According to BEEF-vdW, CoRu3Y2Si4 (#115) has a DOS near EF (about ±0.4 eV) of 0.523 states/eV per atom.
At the HSE06 level, a Ti substitutional on Nb (next to 8 Nb) in RhNb3 (#123) (1 in 24) shows a DOS near EF (about ±0.4 eV) of 0.672 states/eV per atom.
At the TM level, a neutral Sr monovacancy in In4Y3Sr (#123) (32-atom cell) shows a DOS near EF (about ±0.4 eV) of 0.622 states/eV per atom.
According to r2SCAN, IrNb8 (#69) has a DOS near EF (about ±0.4 eV) of 0.837 states/eV per atom.
At the r2SCAN level, Ga substituting for Ir in L10 VIr (P4/mmm) (12.5% Ga) shows a DOS near EF (about ±0.4 eV) of 0.864 states/eV per atom.
At the HSE06 level, IrRh6Co7 (P3m1) shows a DOS near EF (about ±0.4 eV) of 0.575 states/eV per atom, an electron spin polarization in an energy window around EF of -15.81 % and a largest atomic spin magnetic moment of 2.316 μB.
According to r2SCAN+SOC, Y2Sc2CdIn11 (I4mm) (middle pair) has a DOS near EF (about ±0.4 eV) of 0.400 states/eV per atom.
At the HSE06 level, a Zr substitutional on Sc in InHfSc2 (#123) (1 in 16) shows a DOS near EF (about ±0.4 eV) of 0.755 states/eV per atom.
According to r2SCAN, a neutral C antisite on the N site in Zr3Hf3C4N2 (#164) (36-atom cell) has a DOS near EF (about ±0.4 eV) of 0.165 states/eV per atom.
According to r2SCAN+rVV10, a neutral Pd antisite on the Zr site in PdPtZrMg (#216) (32-atom cell) has a DOS near EF (about ±0.4 eV) of 0.533 states/eV per atom.
According to HSE06, Au6CaGe2 (#123) has a DOS near EF (about ±0.4 eV) of 0.261 states/eV per atom.
According to HSE06, a neutral Pt vacancy (14-fold site) in Pt3NiAl4 (P4/mmm) (32-atom cell) has a DOS near EF (about ±0.4 eV) of 0.276 states/eV per atom.
According to PBEsol, a Fe substitutional on Ni in NiMgSi (#62) (1 in 8) has a DOS near EF (about ±0.4 eV) of 0.373 states/eV per atom.
According to r2SCAN+rVV10, TiRuNiAl (F-43m) has a DOS near EF (about ±0.4 eV) of 0.660 states/eV per atom.
According to HSE06, Ni3MnTe2Se2 (#35) has a DOS near EF (about ±0.4 eV) of 0.419 states/eV per atom.
According to HSEsol, Y substituting for Ca in Ca2Cu3O5 (Cmmm) (1 in 8) has a DOS near EF (about ±0.4 eV) of 0.179 states/eV per atom.
At the PBEsol level, a Co substitutional on Pd (site 4 of 4) in Bi2CuPd9 (#123) (1 in 18) shows a DOS near EF (about ±0.4 eV) of 0.687 states/eV per atom, an electron spin polarization in an energy window around EF of -24.00 %, a net spin magnetisation per cell of 2.701 μB and a largest atomic spin magnetic moment of 1.865 μB.
At the vdW-DF level, W2Ta3N5 (#187) shows a DOS near EF (about ±0.4 eV) of 0.369 states/eV per atom.
According to v2-sregTM, AlNb4C2P (#187) has a DOS near EF (about ±0.4 eV) of 0.381 states/eV per atom.
According to BEEF-vdW, an Ag substitutional on Rh in Ga4RhIr2 (#139) (1 in 4) has a DOS near EF (about ±0.4 eV) of 0.440 states/eV per atom.
According to HSE06, a Nb substitutional on Mo (14-fold site) in CrMo3 (#123) (1 in 24) has a DOS near EF (about ±0.4 eV) of 0.428 states/eV per atom.
According to HSE06, a Pt substitutional on Au in Au2Nb (#191) (5.56% Pt) has a DOS near EF (about ±0.4 eV) of 0.249 states/eV per atom.
According to vdW-DF3-opt1, IrB2 (Pmmn) has a DOS near EF (about ±0.4 eV) of 0.281 states/eV per atom.
According to r2SCAN, an Ir substitutional on In in B1 InAs (1 in 16) has a DOS near EF (about ±0.4 eV) of 0.471 states/eV per atom.